Calculations on ordered CdCl1.5Br0.5 [P-6m2, #187] with PBEsol (remark: without LO-TO splitting) yield an ω_max(Γ) of 298 cm^-1.
With SevenNet-l3i5 (machine-learned potential), we obtain for an atomically thin sheet of Sb2SeTe2 (+1% biaxial strain in its plane) (remark: without LO-TO splitting) an ω_max(Γ) of 172 cm^-1.